PBEsol run on monoclinic indium vanadate (C2/m), Au incorporated on the In sublattice (site 1 of 2), on 1 of 4 sublattice sites finished: net spin magnetic moment per cell = 2 μ_B, maximum site-projected spin moment = 0.833 μ_B